Cs6B2AsP3 [P1] by DFT (LDA) → conduction-band effective mass 0.58 mₑ
Ca₂OTe [P4/nmm] by DFT-PBEsol → conduction-band effective mass 0.33 mₑ
Mg₂Pb₃S₃Se₂ [R-3m] by TM → conduction-band effective mass 0.29 mₑ
BaPb3S4 [Cmmm] by EV93 (remark: doubtful) → conduction-band effective mass 0.23 mₑ